Computed values

* N_O near the a-HfO2/a-In3GaZn2O8 interface, 0.5 Å deep in the a-HfO2 layer measured from interface 1, bonded to 2 Hf, 1 In and 1 Zn: r²SCAN (remark: one site in one model; a metastable level in HSE06; the same calculation in HSE06 missed its lab check) transition level above valence band of amorphous In3GaZn2O8 (0/-1) 0.14 eV